Calculated properties

beta-Si3N4 (P63/m), Mn on Si's site, charge 0, spin 3/2, about Cs symmetry, nucleus: Mn with 4 N at 1.80 to 1.85 Å, part of the defect and with the most spin / r2SCAN on HSE06 geometries (remark: transition-metal guests' couplings missed their lab check; the orbital term is left out, and may be large) / isotropic hyperfine constant a of ⁵⁵Mn -71.3 MHz / dipolar part T of the ⁵⁵Mn hyperfine interaction (A∥ = a_iso + 2T) -32.0 MHz
reactant complex of the gas-phase reaction Al(CH3CH(CH3)O)(CH3)2 + SiF(OH)(OSiH3)2 → Al(OSiF(OSiH3)2)(CH3)2 + CH3CH(CH3)OH, singlet; second reactant: a molecular model of a silanol beside a fluoride; surface modeled: silica / PBE0-D3(BJ)//ωB97X-D3(BJ) (remark: not checked against measurements) / relative enthalpy at 298 K (vs. separated reactants) -93.6 kJ mol⁻¹
amorphous Si2N2O (1.7 NH2/nm², 3.4 OH/nm², 3.4 NH/nm²), HfCl4 adsorbed on a full inhibitor layer of (dimethylamino)trimethylsilane (bound by SiMe3(NMe2) + H* → SiC3H9* + C2H7N; 2.5 per nm²), less one molecule per cell,, supercell area 1.18 nm², p_gas = 10 Pa / transition-state theory on ωB97M-V//r2SCAN+rVV10 (remark: not checked against measurements; one patch of a glass that a learned potential made; the slab has a lower form; with estimated vibrations) / log10 of the equilibrium fractional coverage by the intact molecule at 250 °C, ignoring reactions -2.5
bare Ru(0001), reaction [C6H5N]H* + Ti(NMe2)4 → [C6H5N]Ti(NMe2)3* + HNMe2 (Ti(NMe2)4 = tetrakis(dimethylamido)titanium) at a full inhibitor layer of aniline (bound by aniline → C6H6N* + ½ H2; 1.9 per nm²), 1.57 nm² cell, gas at 10 Pa / transition-state theory on optB88-vdW//r2SCAN+rVV10 (remark: not checked against measurements; with estimated vibrations) / log10 of the site-normalized net reaction rate in s⁻¹ at 150 °C, with competing channels neglected -0.2 / log10 of the site-normalized net reaction rate in s⁻¹ at 250 °C, with competing channels neglected -1.5 / log10 of the site-normalized net reaction rate in s⁻¹ at 350 °C, with competing channels neglected -2.3
α-cristobalite SiO2(101) with 4.9 single silanols per nm², ordered monolayer of the silanetriol C2H8O3Si (O-H* + R-Si(OH)3 → O-Si(OH)2R* + H2O, R = ethyl) / rev-vdW-DF2 (remark: this kind of calculation missed its lab check; the silanes aren't cross-linked) / packing density with the lower energy per molecule (2.45 vs. 4.9) 2.45 molecules/nm²
amorphous Al2O3 with 7.2 OH per nm², reaction O-[C6H15Si]* + MoO2Cl2 → O-MoOCl2(O[C6H15Si])* at a full inhibitor layer of butyl(dimethylamino)dimethylsilane (bound by SiMe2(nBu)(NMe2) + H* → SiC6H15* + C2H7N; 2.7 per nm²), 1.11 nm² cell / ωB97M-V//r2SCAN+rVV10 (remark: not checked against measurements; a higher saddle may lie on the way; an unconfirmed saddle; one patch of a glass that a learned potential made; the slab has a lower form) / ETS relative to the separated reactants 0.70 eV / energy barrier with respect to the adsorbed state 1.20 eV
tetragonal (P42/nmc) HfO2 co-doped with 3.12 at.% Sc and 3.12 at.% Ta (cation basis), σ = 0, single SQS configuration, Hf30ScTaO64 / r2SCAN+rVV10 / average volume per cation 32.95 Å^3
zinc-blende SiGe (F-43m), interstitial C, an ordered alloy, charge 0, atom: Ge with 4 Si at 2.37 to 2.40 Å, 3.3 Å from the defect / PBEsol ΔSCF on r2SCAN geometries (remark: such values missed their lab check; one k-point can split like atoms by about 0.3 eV) / Ge 2p core-level shift relative to the perfect crystal -0.20 eV
dissociative ionization of gaseous COI2 into CI2 + O⁺ + 2 e⁻ by electron impact / ωB97M-V//ωB97X-D3(BJ) (remark: not checked against measurements; unsure, as CCSD(T) disagrees) / Eth (thermochemical, 0 K) 21.21 eV
gas-phase reaction CBr3 → CBr2 + Br / a collision-limit estimate on CCSD(T)//PBE0-D3(BJ) (remark: not checked against measurements) / maximum possible log10 k∞ at 200 °C, k∞ in s⁻¹ -7.6 / maximum possible log10 k∞ at 300 °C, k∞ in s⁻¹ -3.5 / maximum possible log10 k∞ at 400 °C, k∞ in s⁻¹ -0.5
clean NiAl(110), C atom (bonded to 2 O and C) of intact adsorbed acetic acid, surface coverage 1.08 nm⁻² / PBEsol ΔSCF on r2SCAN+rVV10 geometries (remark: not checked against measurements; at best metastable, as a reacted form is lower) / EB(C 1s) + Φ(adsorbate-free surface) − EB(C 1s, C bonded to 2 O and C in AcOH gas) -2.60 eV
1L-WSe2/1L-MoSe2/1L-WSe2 (AbA CaC AcA from the bottom), stacking listed bottom to top, anions in uppercase, layers strained to a common in-plane lattice constant / r2SCAN+rVV10 (remark: not checked against measurements) / in-plane lattice parameter a 3.303 angstrom / equi-biaxial in-plane strain ε∥ in WSe2 -0.01 % / equi-biaxial in-plane strain ε∥ in MoSe2 0.02 % / per-interface interlayer cohesive energy 21.89 meV/Å^2 / dipole potential step (upper vacuum relative to lower vacuum) 47.9 mV / vertical electric polarisation P_2D (upwards taken as positive) 0.424 pC/m